Computed values

monoclinic In3AlGaPAs4 in C2, -3% (100) biaxial strain; DFT-PBEsol; elastic strain energy 14.06 meV per atom; avg. in-plane stress (+ = tension) -2.961 GPa
α-SrSiO3 in C2/c, -0.5% (010) biaxial strain; rigid-ion Morse (force field); elastic strain energy 0.222 meV per atom; avg. in-plane stress (+ = tension) -0.470 GPa
tetragonal Zr5Te4 in I4/m, -0.8% (001) biaxial strain; SevenNet-0 (machine-learned potential); elastic strain energy 0.767 meV per atom; avg. in-plane stress (+ = tension) -0.651 GPa
chalcopyrite CdSnP2, -1.5% (001) biaxial strain; DFT-PBEsol; elastic strain energy 3.775 meV per atom; avg. in-plane stress (+ = tension) -1.297 GPa
chi-WCo3, -2.4% (0001) biaxial strain; DFT-HSE06 (remark: doubtful); elastic strain energy 28.30 meV per atom; avg. in-plane stress (+ = tension) -17.64 GPa
Pb3O4 in P42/mbc, -3.6% uniaxial strain along [110], other dimensions held; PET-OMat-S (machine-learned potential); elastic strain energy 5.446 meV per atom; applied uniaxial stress (σ > 0 for tension) -2.542 GPa
tetragonal Pd7PbP2 in I4/mmm, -2.4% (001) biaxial strain; DFT-r2SCAN; elastic strain energy 15.90 meV per atom; avg. in-plane stress (+ = tension) -6.253 GPa
orthorhombic PbSiGe2 in Pmm2, -0.75% (001) biaxial strain; DFT-HSE06; elastic strain energy 1.016 meV per atom; avg. in-plane stress (+ = tension) -0.834 GPa
cubic CrRh3 in Pm-3m, -2% (001) biaxial strain; MACE-MPA-0 (machine-learned potential); elastic strain energy 17.13 meV per atom; avg. in-plane stress (+ = tension) -10.20 GPa
MgHg3S4 in R3m, +4.5% biaxial strain in the (11-20) plane, other dimensions held; DFT-PBEsol; elastic strain energy 36.90 meV per atom; avg. in-plane stress (+ = tension) 4.899 GPa
tetragonal ordered Sr0.5Ca0.5Te2 in P4/nbm, +1.6% uniaxial deformation along [110]; DFT-PBEsol; elastic strain energy 2.090 meV per atom; applied uniaxial stress (σ > 0 for tension) 1.377 GPa
monoclinic Hf2InTe4 in P2/m, +3% uniaxial deformation along [010], cell otherwise fixed; SevenNet-l3i5 (machine-learned potential); elastic strain energy 3.896 meV per atom; applied uniaxial stress (σ > 0 for tension) 1.177 GPa
rhombohedral Ba2Rh2Zn in R-3m, +1.6% (10-10) biaxial strain; PET-OMat-S (machine-learned potential); elastic strain energy 1.538 meV per atom; avg. in-plane stress (+ = tension) 0.379 GPa
Cd2Hg4Se3S3 in P1, +2% biaxial strain in the (010) plane, other dimensions held; DFT-r2SCAN; elastic strain energy 7.581 meV per atom; avg. in-plane stress (+ = tension) 2.214 GPa
tetragonal Sn2TiO4 in P4_2/mbc, -1.5% uniaxial deformation along [110]; PET-OMAD-S (machine-learned potential); elastic strain energy 1.029 meV per atom; applied uniaxial stress (σ > 0 for tension) -1.523 GPa
orthorhombic Ba2ZnS3 in Pnma, +1.6% (001) biaxial strain; PET-OMat-S+D3(BJ) (machine-learned potential); elastic strain energy 3.286 meV per atom; avg. in-plane stress (+ = tension) 1.206 GPa
tetragonal Cr3FeCo4 in I4/mmm, -1.5% (001) biaxial strain; PET-OMat-S (machine-learned potential); elastic strain energy 3.589 meV per atom; avg. in-plane stress (+ = tension) -3.414 GPa
rhombohedral Sb2Se2Te in R-3m, +2% uniaxial deformation along [0001]; PET-OMAD-S+D3(BJ) (machine-learned potential); elastic strain energy 1.154 meV per atom; applied uniaxial stress (σ > 0 for tension) 0.697 GPa
tetragonal Ti8Ge in I4/mmm, +2% uniaxial deformation along [110]; MACE-MPA-0 (machine-learned potential) (remark: doubtful: it relaxed to a cell whose proportions differ from the given one's by over 8%); elastic strain energy 1.447 meV per atom; applied uniaxial stress (σ > 0 for tension) 1.445 GPa
orthorhombic SrCaIrPtSn4 in Amm2, -1% (001) biaxial strain; PET-OMat-S (machine-learned potential); elastic strain energy 1.986 meV per atom; avg. in-plane stress (+ = tension) -1.315 GPa
trigonal MgHg5S2Te4 in P3m1, +1.2% (0001) biaxial strain; DFT-PBEsol; elastic strain energy 1.969 meV per atom; avg. in-plane stress (+ = tension) 0.885 GPa
LaPS in Pnma, +1.5% uniaxial strain along [100]; PET-MAD-S 1.6 (machine-learned potential); elastic strain energy 1.712 meV per atom; applied uniaxial stress (σ > 0 for tension) 1.524 GPa
AgIn3As2Te2 in P-4m2, +1.5% shear strain between [001] and [100]; DFT-PBEsol; elastic strain energy 0.514 meV per atom; shear stress τ 0.367 GPa
Ba2UZnO6 in Fm-3m, +4.5% biaxial strain in the (001) plane; r²SCAN+rVV10; elastic strain energy 26.52 meV per atom; avg. in-plane stress (+ = tension) 5.835 GPa
RbTaP2O8 in C2/m, +1.5% uniaxial strain along [001]; DFT-r2SCAN; elastic strain energy 0.073 meV per atom; applied uniaxial stress (σ > 0 for tension) 0.470 GPa
orthorhombic MnFe3Co3 in Fmm2, +1.2% uniaxial deformation along [010]; MEAM (force field); elastic strain energy 0.923 meV per atom; applied uniaxial stress (σ > 0 for tension) 2.162 GPa
tetragonal YAu4Ag2 in I4/mmm, (001) biaxial strain, ε∥ = +2%, ε⊥ = 0; PET-MAD-S 1.6 (machine-learned potential); elastic strain energy 11.28 meV per atom; avg. in-plane stress (+ = tension) 4.412 GPa
B2PAs in P3m1, +1.2% biaxial strain in the (0001) plane; PET-OMat-S (machine-learned potential); elastic strain energy 4.350 meV per atom; avg. in-plane stress (+ = tension) 4.409 GPa
tetragonal IrPtNi2Al4 in I4mm, -1.5% uniaxial deformation along [110]; MACE-MPA-0 (machine-learned potential); elastic strain energy 0.788 meV per atom; applied uniaxial stress (σ > 0 for tension) -1.371 GPa
monoclinic NiAg2CuO4 in P2/m, +1% (001) biaxial strain; CHGNet 0.3.0 (machine-learned potential); elastic strain energy 1.229 meV per atom; avg. in-plane stress (+ = tension) 1.595 GPa
monoclinic BaCa3Ge4O12 in Pm, -3.6% (100) biaxial strain; rigid-ion Morse (force field) (remark: doubtful); elastic strain energy 41.61 meV per atom; avg. in-plane stress (+ = tension) -17.90 GPa
Ti2MnIr2PdAl2 in P-4m2, +0.8% biaxial strain in the (001) plane; DFT-r2SCAN (remark: doubtful); elastic strain energy 1.118 meV per atom